Relaxed structures from a DFT study of an O vacancy near the interface of amorphous HfO2 on amorphous Al2O3

They can include metastable forms and reference structures, such as a clean host or a free molecule. Learned potentials proposed many of the starting structures, and made any amorphous part.

A periodic cell (Al104Hf80O315), relaxed in HSE06:
499
Lattice="11 11 0 -11 11 0 0 0 23.3476" pbc="T T T"
Al 3.314 7.169 0.012
Al 3.314 18.173 0.014
O 0.762 4.523 0.146
Hf 0.051 6.559 0.242
O 0.76 15.526 0.15
Hf 0.048 17.563 0.242
Hf 1.193 9.517 0.339
Hf 1.196 20.519 0.337
Hf -6.306 13.293 0.427
Hf 4.7 13.297 0.435
O -1.321 3.073 0.506
O 3.764 5.459 0.518
O -8.589 11.186 0.518
O 2.409 11.186 0.522
O -1.326 14.075 0.508
O 3.763 16.463 0.523
O -3.856 7.273 0.598
O 7.147 7.268 0.598
Hf -2.834 12.845 0.793
Hf 8.173 12.841 0.795
Hf -6.477 10.001 0.966
Hf 4.524 9.997 0.965
Hf 8.073 8.948 1.073
Hf -2.924 8.951 1.078
O -0.941 19.235 1.148
O 1.747 7.62 1.155
O -0.94 8.233 1.151
O 1.747 18.624 1.155
O -6.574 7.828 1.328
O 4.426 7.825 1.327
O -2.407 10.99 1.465
O 8.598 10.988 1.468
O -3.536 4.989 1.58
O -3.54 15.984 1.581
O 1.002 1.954 1.676
O 1.004 12.956 1.683
O -4.678 9.831 1.791
O 6.324 9.829 1.79
Hf -5.654 5.813 1.859
Hf 5.345 5.808 1.857
O -0.818 5.64 2.005
O -6.602 12.14 1.99
O 4.399 12.143 1.996
O -5.946 14.748 1.955
O 5.059 14.753 1.959
O -0.824 16.639 2.003
Hf 0.079 3.781 2.152
Hf 0.077 14.784 2.153
O 0.867 9.878 2.341
O 0.863 20.889 2.336
O -7.588 9.931 2.62
O 3.418 9.932 2.62
O -3.947 12.758 2.603
O 7.054 12.757 2.604
Hf -8.651 11.729 2.748
Hf 2.353 11.728 2.751
O 1.629 4.418 3.074
Hf 2.898 7.994 3.056
Hf -0.341 8.357 3.15
O 1.626 15.426 3.075
Hf 2.895 18.994 3.058
Hf -0.346 19.372 3.148
O -2.553 9.035 3.16
O 8.447 9.037 3.157
Hf -2.567 5.266 3.317
O 3.895 6.269 3.314
Hf -2.57 16.268 3.319
O 3.894 17.27 3.315
Hf -3.604 10.894 3.365
Hf 7.401 10.894 3.363
O -1.454 3.49 3.529
O -4.399 6.46 3.495
O -1.457 14.491 3.529
O -4.401 17.462 3.49
O 1.176 7.21 3.695
Hf -5.702 13.631 3.664
Hf 5.3 13.63 3.667
O 1.168 18.223 3.695
O -7.506 12.819 4.135
O 3.493 12.824 4.136
O -1.579 6.962 4.181
O -1.578 17.968 4.177
O -3.9 3.966 4.335
O -3.906 14.964 4.331
O -9.73 11.859 4.446
O 1.274 11.852 4.448
O -2.025 11.568 4.476
O 8.973 11.572 4.482
Hf 2.616 5.152 4.621
O -6.479 15.229 4.612
O 4.526 15.23 4.616
Hf 2.622 16.147 4.623
Hf -3.531 7.929 4.734
Hf 7.47 7.931 4.731
O -4.634 9.746 4.715
O 6.367 9.749 4.714
O -7.756 8.538 4.931
O 3.245 8.539 4.928
O -0.235 9.16 4.982
O -0.238 20.17 4.982
O -4.535 12.558 5.148
Hf -2.604 13.511 5.051
Hf 8.397 13.515 5.059
O 6.464 12.566 5.155
Hf -0.226 11.11 5.487
Hf 10.776 11.117 5.49
O 1.915 3.513 5.587
O 1.915 14.51 5.585
Hf -5.275 16.553 5.641
Hf -5.272 5.553 5.65
O -3.246 17.042 5.745
O -3.246 6.046 5.76
O -5.228 7.583 5.867
O 5.773 7.584 5.864
O 1.331 6.055 6.05
Hf -6.347 9.278 6.018
Hf 4.653 9.279 6.017
O 1.336 17.056 6.044
Hf -0.474 7.183 6.093
O -6.816 11.26 6.096
O 4.185 11.261 6.089
Hf -8.363 12.626 6.1
Hf 2.635 12.622 6.099
O -0.931 16.093 6.139
Hf -0.468 18.184 6.083
O -0.709 2.082 6.19
O -0.934 5.093 6.152
O -2.423 8.608 6.224
O 8.577 8.611 6.222
O -0.713 13.076 6.182
O 3.817 5.876 6.456
O 3.819 16.873 6.46
O -9.584 11.023 6.831
O 1.414 11.018 6.832
O -2.878 3.177 6.919
O -2.883 14.174 6.909
Hf 0.647 4.126 7.029
O -6.646 13.805 7.005
O 4.351 13.807 7.007
Hf 0.645 15.127 7.024
Hf -5.341 12.233 7.194
Hf 5.657 12.234 7.195
O 0.917 8.205 7.32
O 0.919 19.209 7.315
O -1.094 10.622 7.411
O 9.908 10.63 7.419
O -4.717 5.001 7.526
Hf -2.566 5.113 7.495
O -3.263 11.816 7.513
O 7.736 11.823 7.519
O -4.717 16.001 7.515
Hf -2.566 16.112 7.482
Hf -3.067 9.83 7.592
Hf 7.933 9.835 7.587
Hf 2.554 6.955 7.656
O -5.108 10.11 7.683
O 5.892 10.113 7.678
Hf 2.553 17.957 7.654
O 1.611 2.421 7.845
O -7.294 8.692 7.832
O 3.706 8.692 7.83
O 1.604 13.42 7.838
O -1.413 6.935 7.867
O -1.409 17.931 7.855
Hf -1.565 1.801 8.093
Hf -1.567 12.798 8.085
O -0.916 3.804 8.436
O 1.517 5.33 8.406
Hf 0.647 9.937 8.369
O -0.924 14.804 8.422
O 1.516 16.331 8.4
Hf 0.65 20.94 8.369
Hf -6.105 15.025 8.626
Hf 4.888 15.024 8.629
O -7.118 11.785 8.691
O 3.877 11.782 8.676
O -4.99 13.35 8.931
O 6.004 13.351 8.935
O 4.139 5.888 9.309
O 4.133 16.888 9.312
O 0.011 0.813 9.384
O -2.606 9.235 9.384
O 8.388 9.232 9.375
Hf -6.712 9.916 9.421
Hf 4.284 9.918 9.42
O -0.002 11.805 9.375
O -2.607 5.477 9.545
O -2.614 16.48 9.532
Hf 2.219 12.648 9.616
Hf -8.778 12.653 9.628
O 3.2 3.502 9.683
O -8.87 10.334 9.748
O 2.127 10.334 9.745
O 3.19 14.504 9.683
Hf -1.568 7.326 9.88
O 2.248 7.302 9.924
O 0.002 8.672 9.923
Hf -1.573 18.329 9.866
O 2.239 18.302 9.922
O -0.002 19.676 9.915
O -2.105 2.178 10.01
O -5.207 8.45 10.02
O 5.789 8.455 10.018
O -2.117 13.177 9.997
Hf 2.215 5.225 10.29
Hf 2.205 16.228 10.288
O -5.15 10.935 10.435
O 5.85 10.938 10.428
Hf -1.399 4.058 10.54
Hf -1.413 15.057 10.525
O 0.807 3.81 10.602
O 0.789 14.809 10.571
O -5.377 14.976 10.789
O 5.617 14.976 10.794
Hf -6.457 7.13 10.875
Hf 4.538 7.137 10.871
Hf -5.41 12.886 10.878
Hf 5.59 12.886 10.881
O -0.487 6.044 11.037
O -0.491 17.049 11.02
Hf -3.752 9.598 11.077
Hf 7.249 9.601 11.071
O -7.363 8.945 11.23
O 3.634 8.952 11.233
Hf -0.803 0.862 11.309
Hf -0.808 11.85 11.302
O -7.289 12.499 11.271
O 3.708 12.494 11.254
Hf 1.523 19.88 11.347
Hf 1.522 8.88 11.355
O -2.63 7.862 11.503
O -2.629 18.864 11.496
O 1.289 1.465 11.613
O 1.281 12.455 11.585
O -2.756 11.271 11.768
O 8.247 11.273 11.764
O 3.212 5.947 12.009
O -4.858 6.481 12.028
O 6.141 6.487 12.02
O -2.758 15.427 12.045
O 3.21 16.945 12.009
O -0.822 2.713 12.133
O -2.757 4.423 12.051
Al -4.485 4.739 12.059
O -0.013 10.115 12.106
O -0.833 13.707 12.115
Al -4.486 15.745 12.053
O -0.016 21.113 12.096
Al 0.869 14.181 12.232
Al 0.884 3.194 12.277
Al -8.263 12.201 12.749
Al 2.732 12.21 12.735
O -4.546 13.064 12.702
O 6.462 13.067 12.701
Al -0.248 6.252 12.794
O 1.114 7.437 12.83
Al -0.26 17.266 12.774
O 1.112 18.439 12.826
Al -3.516 7.312 12.979
O -4.167 9.077 13.004
O 6.833 9.082 12.998
Al -3.519 18.317 12.973
O 0.636 15.772 13.116
O 0.645 4.765 13.162
O -8.876 10.443 13.211
O 2.12 10.465 13.227
Al -2.891 12.321 13.327
Al 8.11 12.317 13.327
O 2.251 2.894 13.43
O 2.227 13.902 13.372
O -1.936 6.319 13.57
Al 2.733 6.594 13.631
O -1.939 17.324 13.565
Al 2.734 17.594 13.628
O -6.763 11.629 13.671
O 4.24 11.643 13.652
O -1.18 11.733 13.672
O 9.816 11.722 13.673
O -4.427 15.588 13.846
O -4.427 4.578 13.852
Al 0.33 10.666 13.875
Al 0.324 21.645 13.858
Al -2.638 4.531 13.969
O -7.46 8.178 13.99
O 3.521 8.196 13.999
Al -2.639 15.534 13.966
Al -5.385 12.538 14.202
Al 5.621 12.536 14.197
O -2.374 2.797 14.293
Al -7.431 9.993 14.254
Al 3.567 10.019 14.267
O -2.38 13.8 14.288
O 4.366 5.874 14.472
O -3.989 11.462 14.525
O 7.012 11.458 14.524
O 4.363 16.853 14.489
O -4.254 7.286 14.741
O 6.742 7.301 14.737
Al -4.177 9.698 14.666
Al 6.823 9.692 14.664
Al 1.504 15.082 14.685
Al 1.55 4.041 14.789
O 0.85 1.179 14.873
Al -0.792 2.1 14.909
O 0.848 12.192 14.901
Al -0.793 13.107 14.911
Al -6.111 7.516 15.018
Al 4.878 7.536 15.015
O 1.95 5.833 15.089
Al -5.625 15.619 15.118
Al 5.381 15.601 15.128
O 1.939 16.832 15.076
O -0.195 9.63 15.211
O -0.19 20.619 15.203
O -5.832 9.487 15.29
O 5.165 9.496 15.289
O -0.183 14.798 15.349
O -0.167 3.774 15.386
O -5.807 13.813 15.375
O 5.22 13.794 15.392
O -2.786 9.162 15.617
O 8.216 9.163 15.615
O -2.582 5.186 15.796
O -7.967 10.748 15.774
O 3.067 10.816 15.783
O -2.589 16.191 15.794
Al -2.801 7.285 15.883
Al -2.803 18.286 15.881
Al -8.826 12.284 16.011
Al 2.181 12.345 16.041
O 2.39 14.194 15.992
O -1.031 7.069 16.207
O -1.032 18.066 16.204
Al -1.692 10.405 16.345
Al 9.311 10.399 16.345
O -1.383 12.201 16.312
O 9.635 12.193 16.314
Al -0.765 5.174 16.44
Al -0.771 16.172 16.436
Al 0.039 8.449 16.503
Al 0.043 19.441 16.498
O -6.687 7.348 16.683
O 4.297 7.348 16.678
Al 2.268 6.27 16.812
Al 2.253 17.248 16.812
O -5.162 15.895 16.865
O 5.844 15.88 16.876
Al -6.659 10.289 16.982
Al 4.336 10.312 17.004
Al -5.527 13.408 17.146
O 1.609 7.929 17.153
Al 5.503 13.401 17.162
O 1.614 18.917 17.152
Al -3.373 4.657 17.331
O -5.736 11.734 17.279
O 5.301 11.727 17.343
O -3.777 13.847 17.346
Al -3.385 15.655 17.323
O 0.715 5.51 17.354
O 7.245 13.846 17.36
O 0.709 16.498 17.353
O -3.643 7.159 17.483
O -3.649 18.166 17.478
O -0.662 9.699 17.629
O -3.005 10.967 17.598
O 8.008 10.969 17.602
Al -2.518 12.646 17.55
Al 8.506 12.646 17.556
O -0.655 20.69 17.623
Al 2.458 3.429 17.665
O -8.527 12.591 17.685
O 2.479 12.552 17.748
Al -5.382 7.625 17.809
Al 5.609 7.622 17.802
Al 2.531 14.389 17.782
O -1.42 4.384 17.942
O 3.181 5.19 17.891
O -1.42 15.374 17.937
O 3.183 16.176 17.891
O -5.475 9.345 18.024
O 5.517 9.339 18.018
O -8.05 10.086 18.191
O 2.952 10.076 18.203
Al 4.889 4.983 18.438
O -6.6 14.178 18.4
O 4.402 14.172 18.409
Al 4.894 15.986 18.444
Al 2.106 8.665 18.686
Al -4.124 10.241 18.702
Al 6.858 10.259 18.687
Al 2.111 19.668 18.68
O 1.159 3.552 18.933
Al 0.147 5.054 19.034
O 1.166 14.547 18.953
Al 0.147 16.045 19.031
O -1.874 2.052 19.124
O -3.389 5.123 19.069
O -1.89 13.05 19.116
O -3.389 16.127 19.059
O -5.684 6.586 19.168
O 5.31 6.585 19.163
Al -0.311 10.386 19.229
Al -8.315 11.526 19.227
Al 2.684 11.515 19.249
Al -0.307 21.384 19.221
Al -2.991 6.965 19.268
Al -2.995 17.975 19.258
O -1.271 6.868 19.509
O -3.344 8.857 19.503
O 7.647 8.871 19.493
O -10.144 11.649 19.514
O -1.275 17.878 19.504
Al -2.183 3.838 19.58
O 0.855 11.639 19.558
Al -2.189 14.838 19.575
O 0.666 8.992 19.67
O 0.673 19.995 19.668
O 3.05 7.934 19.947
O 3.052 18.933 19.941
O 1.118 6.261 19.961
O 1.115 17.258 19.961
O -4.301 11.432 20.08
O 6.703 11.434 20.087
Al 1.001 2.319 20.182
Al 1.004 13.313 20.203
O -8.251 12.997 20.26
O 2.755 13.001 20.283
Al -7.031 14.224 20.349
O -5.651 15.448 20.259
O 5.35 15.446 20.263
O -1.555 10.792 20.381
O 9.456 10.791 20.381
Al 3.976 14.225 20.387
Al 0.002 18.56 20.449
O -0.735 4.223 20.544
Al 0.004 7.558 20.455
O -7.221 10.655 20.522
O 3.783 10.655 20.533
Al -2.744 12.286 20.519
Al 8.264 12.283 20.521
O -0.74 15.218 20.542
Al 2.693 6.32 20.774
O -3.173 14.044 20.847
Al 2.689 17.324 20.778
O 7.834 14.042 20.851
Al -5.278 6.099 20.974
Al 5.724 6.1 20.967
O -3.738 6.988 20.992
O -3.74 17.995 20.98
O 2.984 4.543 21.11
Al -7.02 8.904 21.133
Al 3.982 8.901 21.138
O 2.985 15.547 21.119
Al -3.752 8.724 21.21
Al 7.248 8.731 21.199
Al -5.723 11.324 21.239
Al 5.285 11.319 21.249
O -5.942 13.258 21.399
O 5.069 13.258 21.417
O -5.336 9.387 21.523
O 5.665 9.388 21.533
Al -4.625 14.502 21.625
Al 6.387 14.5 21.636
O -6.677 6.979 21.706
O 4.326 6.979 21.706
O 0.494 2.424 21.901
O 0.493 13.428 21.915
Al -1.461 10.643 22.127
Al 9.543 10.638 22.125
O 0.064 8.083 22.163
O 0.063 19.085 22.159
O -2.525 12.025 22.297
O 8.479 12.02 22.299
Al -0.617 3.877 22.352
O -4.6 5.108 22.397
O 1.946 6.359 22.423
O -2.613 9.325 22.427
O 8.387 9.324 22.424
Al -0.621 14.88 22.354
O -4.597 16.11 22.39
O 1.944 17.362 22.426
O -1.553 5.539 22.722
O -1.554 16.54 22.721
O -7.87 8.983 22.777
O 3.129 8.982 22.78
Al 2.514 4.58 22.885
O -10.926 10.957 22.878
O 0.07 10.955 22.882
Al 2.512 15.584 22.894
O -5.834 11.405 23.017
O 5.17 11.407 23.025
O -8.168 13.821 23.225
O 2.837 13.824 23.231
Al 1.358 1.582 23.281
Al -3.221 5.737 23.324
Al 1.36 12.584 23.29
O -4.384 13.735 23.284
O 6.625 13.736 23.293
Al -3.222 16.732 23.325
